W3MoO12 (P4mm) by PBEsol (remark: doubtful) -> effective mass of electrons 0.23 m_e
GeSc2Te4 (Cccm) by PET-OMat-S (machine-learned potential) -> arithmetic mean of the Voigt and Reuss shear moduli 27.18 GPa, Young's modulus (Voigt–Reuss–Hill average) 68.14 GPa, highest Gamma-point phonon wavenumber of the calculated cell 242.3 cm⁻¹, energy relative to the I-4m2 ordering 7.360 meV per atom
WReS2Te2 (P-6m2) by r²SCAN+D3(BJ) -> enthalpy of formation -0.2 eV/atom
MoTiGe (P-62m) by PET-OMat-S (machine-learned potential) -> bulk modulus 169 GPa